When As-site Se in GaAlNAs (P2221) (1 out of 8) is calculated with r2SCAN+SOC, the substitution energy E_sub is -0.75 eV.

When the (100) TiRuSi surface (Pnma) (12.1 Å thick) is calculated with GGA-PBEsol, the average DOS within approximately ±0.2 eV of the Fermi level is 0.777 states/eV per atom.

We ran DFT-LDA on BaNiCu2 (R-3m) and found that its average DOS within approximately ±0.4 eV of the Fermi level is 0.619 states/eV per atom.

When Ir substituting for Pd in L12 PdCu3 (Pm-3m) (1 in 8) is calculated with r2SCAN+SOC, the average DOS within approximately ±0.4 eV of the Fermi level is 0.427 states/eV per atom.